{"formula": "Nb in place of one Si atom 3.8 Å below the Co/Si-terminated CoSi2(110) surface", "xc": "rev-vdW-DF2", "height of Nb above the clean surface's top atoms [Å]": -3.70, "displacement of Nb from the lattice site [Å]": 0.10, "distance from Nb to the nearest Co [Å]": 2.37, "distance from Nb to the nearest Si [Å]": 2.71, "Bader charge of Nb [e]": 1.13, "largest displacement of a host atom [Å]": 0.17}